Simulation summary

[r2SCAN ΔSCF] amorphous In-Ga-Zn-O (In:Ga:Zn = 1:1:2), nearest metal to an H on metal at an O vacancy holding one H (charge +1) (remark: not checked against measurements; a learned potential made the glass; some sites include a lasting rearrangement of the glass): 1-standard-deviation spread of the Ga 2p XPS chemical shift over the 9 sites at which that atom is gallium = 0.18 eV, 1-standard-deviation spread of the Zn 2p XPS chemical shift over the 12 sites at which that atom is zinc = 0.23 eV
[HSE06 ΔSCF on r2SCAN geometries] amorphous In-Ga-O with In:Ga = 2:1, nearest metal to an H on metal at an O vacancy holding one H (charge +1) (remark: not checked against measurements; a learned potential made the glass; some sites aren't minima in HSE06; some sites include a lasting rearrangement of the glass): 1-standard-deviation spread of the Ga 2p XPS chemical shift over the 14 sites at which that atom is gallium = 0.28 eV